Computed values

At the MVS level, La2Fe2O3S2 [I4/mmm, #139] (FM spin arrangement) shows a calculated band gap of 0.00 eV.
At the HISS level, CuGa2Te4 [Ama2, #40] shows a calculated band gap of 0.00 eV.
At the DFT-HSE06 level, Cu3NO3Se [R3c, #161] shows a calculated band gap of 1.72 eV.
According to DFT-PBEsol, RhPt5 [P4/mmm] (+3% biaxial strain in the (001) plane) has a calculated band gap of 0.00 eV.